Q: What does DFT-r2SCAN give for Y4CuIn3 (P4/mmm, tetragonal)?
A: The ⟨V_Bader⟩(Y) is 18.1 Å^3, the ⟨V_Bader⟩(Cu) is 25.5 Å^3 and the ⟨V_Bader⟩(In) is 34.3 Å^3.